crystal & symmetry & case & lab value & theory & remark & computed E_gap [eV] \\
\hline
Cu4AuEr & F-43m, #216 & +1.2% (001) biaxial strain & - & HSE06 & - & 0.00 \\
B2 CoFe & Pm-3m & - & CoFe (phase not stated): band gap = 0 eV (metallic, no gap) & WC & - & 0.00 \\
Ga2Zn2O5 & R3m, #160 & - & - & PBEsol+U & - & 1.65 \\
L12 CrPd3 & Pm-3m & +6.75% shear strain between [110] and [001] & - & HSE06 & not the ground state & 0.00 \\
BiLuO3 & R-3, #148 & at the lattice parameters of LaBiO3 & - & rev-vdW-DF2 & - & 2.85 \\
NbZr2Te2 & I4/mmm, #139 & - & - & HSE06+D3(BJ) & - & 0.00 \\
Sn4Cu2Fe & I4/mmm, #139 & - & - & PBEsol+SOC & - & 0.00 \\
ordered Ca0.5Ba0.5TiO3 & Amm2, #38 & - & - & HSE06 & - & 3.60 \\
CuCd5Pd2 & Cmmm, #65 & - & - & AM05 & - & 0.00 \\
ScGaF6 & R-3 & - & - & RS-DDH+SOC & - & 12.27 \\
Sn3Ga2Ba & P6/mmm, #191 & - & - & HSE06 & - & 0.00 \\
rhombohedral germanium monotelluride & - & -0.5% strain applied along the [1-100] axis & unstrained GeTe (R3m): optical gap = 0.8 eV (crystalline, approximate absorption edge, probably Burstein-shifted above the true gap) & MN12-SX & - & 1.30 \\